Simulation summary

tetragonal Ba4HfAs4 (space group No. 137)
functional: r2SCAN+rVV10
energy above the ground-state hull: 21 meV atom⁻¹
E_coh per atom: 4.44 eV/atom
density: 5.42 g/cc
spin-orbit-corrected formation energy per atom: -1.349 eV/atom

triclinic Tl2CoMnCl6 (space group No. 2)
functional: r2SCAN+U
μ_0M_s: 0.096 T

tetragonal Mg2ZrSn (space group No. 123)
functional: r²SCAN
4d orbital population per Zr atom (occupied states): 3.7
Zr 4d-band center vs. E_F (occupied states): -1.81 eV
5s orbital population per Sn atom (occupied states): 1.5
Sn 5s-band center vs. E_F (occupied states): -8.22 eV
5p orbital population per Sn atom (occupied states): 3.6
Sn 5p-band center vs. E_F (occupied states): -3.18 eV

monoclinic SrZnF4 (space group No. 14)
functional: r²SCAN
magnitude of the Zn quadrupole coupling constant: 3.11 MHz
highest-frequency Zn NQR line: 0.829 MHz